HISS gives an O vacancy near where Al2O3 meets the (0001) face of 4H-SiC (5.9 Å into amorphous Al2O3 from interface 1 (Si face, (0001), of 4H-SiC), site bonded to 3 Al) (remark: one site in one model; a metastable level in HSE06; includes a wider rearrangement of the stack; not converged with the cell's size; a lower structure may be missing; the same calculation in HSE06 missed its lab check) an ε(+2/+1) − E_VBM, 4H-SiC of 2.29 eV.

HISS predicts that interstitial carbon near the interfaces of SiO2 on the polar basal faces of 4H-SiC (6.1 Å into the 4H-SiC from interface 2, the C face, (000-1), of 4H-SiC against SiO2, bonded to 1 C + 2 Si at charge +2, bonded to 4 Si at charge -2) (remark: one site in one model; a lower state of another sort isn't counted; the same calculation in HSE06 missed its lab check) has an ε(+2/+1) − E_VBM, 4H-SiC of 0.95 eV.